DFT results

(101) surface of α-cristobalite SiO2 with a single-silanol density of 4.9 nm⁻², C atom (in a molecule with no bond to the surface; bonded to 3 H and C; one of 3 alike) of intact adsorbed tBuCOOH, adsorbate coverage of 0.61 per nm² by PBEsol ΔSCF on r2SCAN+rVV10 geometries (remark: not checked against measurements) -> core-level C 1s binding-energy shift (relative to C bonded to 3 H and C in gaseous tBuCOOH, a mean over 3 such atoms) -0.07 eV
bare (001) surface of monoclinic HfO2, C atom (bonded to H, 2 C and Hf; one of 5 alike) of intact adsorbed HfCp(NMe2)3, adsorbate coverage of 0.95 per nm² by PBEsol ΔSCF on r2SCAN+rVV10 geometries (remark: not checked against measurements; the surface is metastable, as it has a lower form; partly dissociated, with a bond stretched by over 18%; a bond of the surface opens) -> C 1s core-level shift with respect to C bound to H, 2 C and Hf in gas-phase CpHf(NMe2)3 -0.29 eV
bare (-111) surface of monoclinic ZrO2, C atom (in C4H9S; bonded to 2 H and 2 C; 2.7 Å above the adsorbate-free surface's top heavy atom) of reacted BuSH (split into C4H9S (on Zr) and H (on O)), adsorbate coverage of 0.75 per nm² by r2SCAN ΔSCF on r2SCAN+rVV10 geometries (remark: not checked against measurements; other products may be lower) -> core-level C 1s binding-energy shift (relative to C bonded to 2 H and 2 C in gaseous BuSH, 1.52 and 1.53 Å from its heavy neighbours) -0.99 eV, initial-state part of the C 1s shift (relative to C bonded to 2 H and 2 C in gaseous BuSH, 1.52 and 1.53 Å from its heavy neighbours) 0.11 eV, final-state (screening) part of the C 1s shift (relative to C bonded to 2 H and 2 C in gaseous BuSH, 1.52 and 1.53 Å from its heavy neighbours) -1.10 eV